Fe4Pt4Ni [I4/mmm] was studied in r²SCAN-L, where its net magnetic moment μ equals 1.52 μ_B/atom.

Within PBEsol, SnNi5 [P-62m] is found to have a formation enthalpy of -0.11 eV atom⁻¹.

Ca<sub>4</sub>NiCu<sub>3</sub> [No. 25] was studied in PBEsol, where its formation enthalpy equals -0.10 eV atom⁻¹.

Within PBEsol, Ga2Al4N3As3 [P3m1] is found to have a formation enthalpy of -0.36 eV atom⁻¹.

Mn<sub>2</sub>RuAuSb<sub>2</sub> [No. 115] was studied in PBEsol, where its average volume per atom equals 19.3 A^3/atom.

C52H46O4 [P-1] was studied in LDA (remark: doubtful), where its CBM effective mass equals 6.51 mₑ.

Within PET-OMAD-S (machine-learned potential), B<sub>3</sub>Al<sub>4</sub>As<sub>6</sub>P [No. 44] (remark: without LO-TO splitting) is found to have a highest Γ-point phonon frequency of 630 cm⁻¹.

TiMoCo [No. 44] was studied in PBEsol, where its lowest Γ-point phonon frequency excluding acoustic modes (imaginary reported as negative) equals 159.6 cm⁻¹.

Within LDA, LaOs<sub>4</sub>As<sub>12</sub> [No. 204] (at 3 GPa) is found to have a D(E) averaged from about 0.4 eV below to about 0.4 eV above E<sub>F</sub> of 0.580 states/eV per atom.

Within optB88-vdW, GeSb [No. 160] (using the SiSb cell parameters) is found to have a D(E) averaged from about 0.2 eV below to about 0.2 eV above E<sub>F</sub> of 0.115 states/eV per atom.

Within HSE06, Sr2GaP2O8F2 [P21/c] (+1.5% biaxial strain in the (001) plane, other dimensions held) is found to have an energy difference ΔE with respect to the unstrained lattice of 3.308 meV atom⁻¹ and a mean biaxial stress (tension positive) of 2.612 GPa.

C<sub>34</sub>H<sub>20</sub>F<sub>4</sub>O<sub>2</sub> [No. 2] (at 1.5 GPa) was studied in HISS (remark: doubtful), where its hole eff. mass (directional harmonic avg.) equals 1.683 mₑ.